First-principles data

Calculations on the aqueous cleavage of the Si-Cl bond of Si(OSiH3)2(OH)-Cl (a cluster model of SiO2 with leftover Cl) by HF (3 further explicit waters, etchant at 1 mol/L, an alternative to the lowest path found, direct path with no adduct) with r2SCAN-D4/SMD//B3LYP-D4 (remark: this method missed its lab check) yield a ΔG‡ at 25 °C (maximum rise in G from the reactants or any prior minimum) of 44.3 kJ/mol.

With PBE0-D3(BJ)/SMD//B3LYP-D4, we obtain for the aqueous cleavage of the Sn-O bond of Sn(OH)3-OSn(OH)2CH3 (a cluster model of a tin-oxo resist) by water (3 further explicit waters, in pure water, hydrolysis) (remark: this method missed its lab check; the metal has fewer neighbors than in many solids, so may react far more easily than its film; the metal may hold too few waters; ωB97M-V's barriers on metals are below measured ones; forms with a further bridge, which can be much lower, were left out) a ΔG‡ at 25 °C (maximum rise in G from the reactants or any prior minimum) of 35.2 kJ/mol and a log10 of the Eyring rate constant per bond (s⁻¹) in pure water at 25 °C of 6.6.